palladium monosilicide (PdSi) (space group Pnma), C interstitial complexed with the Si vacancy
functional: DFT (r2SCAN)
remark: not checked against measurements; a lower pair with a displaced host atom isn't counted; only metastable, as the same atoms are lower as a pair
formation energy above that of the most favorable C site, at the Pd-rich extreme where the formation energy of a native defect falls to zero: 0.27 eV
formation energy above that of the most favorable C site, at the Si-rich extreme where the formation energy of a native defect falls to zero: 3.29 eV
E_f − E_f,min for C sites at mid-range chemical potentials: 1.78 eV